Compound	Case	Method	Remark	Result
*C$_6$H$_6$ + *O → *cyclo[CCHCHCHCHCH] + *OH on the (321) facet of Mo	-	rev-vdW-DF2	-	r(C···H) of the scissile bond in the transition structure 1.55 Å; r(H···O) of the newly forming bond in the transition structure 1.20 Å; imaginary frequency of the transition state (magnitude, rigid slab) 1361 cm^-1; net charge on the adsorbate at the saddle point (Bader partitioning) -1.45 e; change in forward activation energy on including zero-point energy -0.06 eV
cleavage of hydrogen from surface-bound CHNH, with CNH and H both staying adsorbed, on Al$_3$Ti(110) terminated by aluminum	-	rev-vdW-DF2	-	r(C···H) of the scissile bond in the transition structure 1.50 Å; imaginary frequency of the transition state (magnitude, rigid slab) 817 cm^-1; net charge on the adsorbate at the saddle point (Bader partitioning) -2.11 e; change in forward activation energy on including zero-point energy -0.19 eV
dissociation of adsorbed CH$_3$C(CH$_2$)(CH$_3$)NH$_2$ into adsorbed CH$_3$C(CH)(CH$_3$)NH$_2$ and H on Rh(111)	-	rev-vdW-DF2	-	r(C···H) of the scissile bond in the transition structure 1.57 Å; imaginary frequency of the transition state (magnitude, rigid slab) 760 cm^-1; net charge on the adsorbate at the saddle point (Bader partitioning) -0.01 e; change in forward activation energy on including zero-point energy -0.12 eV
reaction Ru(CH3)Cp(CO)2* → Ru(cyclo[CCHCHCHCH])(CH3)(CO)2* + H* on Ru(0001)	-	rev-vdW-DF2	it probably has a faster way to split	r(C···H) of the scissile bond in the transition structure 1.46 Å; imaginary frequency of the transition state (magnitude, rigid slab) 773 cm^-1; net charge on the adsorbate at the saddle point (Bader partitioning) -1.04 e; change in forward activation energy on including zero-point energy -0.17 eV
the reaction CH3CHCH2N(CH3)CH3* → CH3CCH2N(CH3)CH3* + H* on Ni/Si-terminated NiSi(111)	-	rev-vdW-DF2	-	r(C···H) of the scissile bond in the transition structure 1.83 Å; imaginary frequency of the transition state (magnitude, rigid slab) 701 cm^-1; net charge on the adsorbate at the saddle point (Bader partitioning) -0.88 e; change in forward activation energy on including zero-point energy -0.15 eV
the reaction CHCCHC* + O* → CCHCC* + OH* on Co(0001)	-	rev-vdW-DF2	-	r(C···H) of the scissile bond in the transition structure 1.43 Å; r(H···O) of the newly forming bond in the transition structure 1.25 Å; imaginary frequency of the transition state (magnitude, rigid slab) 1630 cm^-1; net charge on the adsorbate at the saddle point (Bader partitioning) -1.88 e; change in forward activation energy on including zero-point energy -0.15 eV
dissociation of adsorbed CH$_2$NH$_2$ into adsorbed CHNH$_2$ and H on Ir(111)	-	rev-vdW-DF2	-	r(C···H) of the scissile bond in the transition structure 1.43 Å; imaginary frequency of the transition state (magnitude, rigid slab) 686 cm^-1; net charge on the adsorbate at the saddle point (Bader partitioning) -0.01 e; change in forward activation energy on including zero-point energy -0.14 eV
reaction Ti(N(CH3)2)3(Cp)* → Ti(cyclo[CCHCHCHCH])(N(CH3)2)3* + H* on Al-terminated γ-TiAl(110)	-	rev-vdW-DF2	-	r(C···H) of the scissile bond in the transition structure 1.43 Å; imaginary frequency of the transition state (magnitude, rigid slab) 790 cm^-1; net charge on the adsorbate at the saddle point (Bader partitioning) -1.65 e; change in forward activation energy on including zero-point energy -0.20 eV
cleavage of hydrogen from surface-bound CH$_2$CH, with CH$_2$C and H both staying adsorbed, on NiSi$_2$(111) terminated by silicon	-	rev-vdW-DF2	-	r(C···H) of the scissile bond in the transition structure 1.79 Å; imaginary frequency of the transition state (magnitude, rigid slab) 924 cm^-1; net charge on the adsorbate at the saddle point (Bader partitioning) -1.77 e; change in forward activation energy on including zero-point energy -0.16 eV
surface reaction CH$_3$CHCH_ads → CH$_2$CHCH_ads + H_ads on HfN(100), Hf/N termination	-	rev-vdW-DF2	-	r(C···H) of the scissile bond in the transition structure 1.65 Å; imaginary frequency of the transition state (magnitude, rigid slab) 800 cm^-1; net charge on the adsorbate at the saddle point (Bader partitioning) -1.30 e; change in forward activation energy on including zero-point energy -0.15 eV
dissociation of adsorbed CH$_3$CH into adsorbed CH$_3$C and an adsorbed H atom on Si-terminated IrSi(011) (axes b < a < c)	-	rev-vdW-DF2	-	r(C···H) of the scissile bond in the transition structure 1.61 Å; imaginary frequency of the transition state (magnitude, rigid slab) 765 cm^-1; net charge on the adsorbate at the saddle point (Bader partitioning) -0.81 e; change in forward activation energy on including zero-point energy -0.15 eV
elementary step HN(CH$_3$)$_2$* → CH$_3$NHCH$_2$* + H* on the Ni-terminated (100) surface of δ-Ni$_2$Si (axes b < a < c)	-	rev-vdW-DF2	-	r(C···H) of the scissile bond in the transition structure 1.62 Å; imaginary frequency of the transition state (magnitude, rigid slab) 942 cm^-1; net charge on the adsorbate at the saddle point (Bader partitioning) -0.08 e; change in forward activation energy on including zero-point energy -0.16 eV
cleavage of hydrogen from surface-bound CH$_3$CH$_2$CH, with CH$_3$CH$_2$C and H both staying adsorbed, on Al$_3$Ta(110) terminated by aluminum	-	rev-vdW-DF2	-	r(C···H) of the scissile bond in the transition structure 1.74 Å; imaginary frequency of the transition state (magnitude, rigid slab) 710 cm^-1; net charge on the adsorbate at the saddle point (Bader partitioning) -2.05 e; change in forward activation energy on including zero-point energy -0.15 eV
CH$_2$C* → CHC* + H* on C49 TiSi$_2$(021) (Si-terminated, a < c < b setting)	-	rev-vdW-DF2	-	r(C···H) of the scissile bond in the transition structure 1.60 Å; imaginary frequency of the transition state (magnitude, rigid slab) 969 cm^-1; net charge on the adsorbate at the saddle point (Bader partitioning) -2.05 e; change in forward activation energy on including zero-point energy -0.15 eV
reaction CH$_2$CHC(O)CHCHCHCH* + O* → CH$_2$CHC(O)CHCHCHC* + OH* on the Ni(111) surface	-	rev-vdW-DF2	close to its periodic image, so may depend on the cell's size	r(C···H) of the scissile bond in the transition structure 1.44 Å; r(H···O) of the newly forming bond in the transition structure 1.26 Å; imaginary frequency of the transition state (magnitude, rigid slab) 1627 cm^-1; net charge on the adsorbate at the saddle point (Bader partitioning) -1.72 e; change in forward activation energy on including zero-point energy -0.14 eV
the reaction CH4* → CH3* + H* on Al-terminated θ-CuAl2(001) precovered with 4.1 CH3 per nm²	1.46 nm² cell	rev-vdW-DF2	the surface itself rearranges	r(C···H) of the scissile bond in the transition structure 1.48 Å; imaginary frequency of the transition state (magnitude, rigid slab) 1371 cm^-1; net charge on the adsorbate at the saddle point (Bader partitioning) -0.81 e; change in forward activation energy on including zero-point energy -0.14 eV
CH$_2$N* → HCN* + H* on the Mo/Si-terminated (110) surface of tetragonal MoSi$_2$	-	rev-vdW-DF2	-	r(C···H) of the scissile bond in the transition structure 1.60 Å; imaginary frequency of the transition state (magnitude, rigid slab) 709 cm^-1; net charge on the adsorbate at the saddle point (Bader partitioning) -1.83 e; change in forward activation energy on including zero-point energy -0.15 eV